Simulation summary

Crystal, Case, Method, Remark, Tilt of the tails from the surface normal [degrees]
bare Pd(111) surface, "ordered monolayer of the phosphonic acid C4H11O3P (R-PO(OH)2 → RPO3H* + ½ H2, R = butyl), 3.81 molecules per nm², 1 per cell", rev-vdW-DF2, this kind of calculation missed its lab check; r2SCAN+rVV10's magnetism here may be an artefact; such tilts were far too large, 61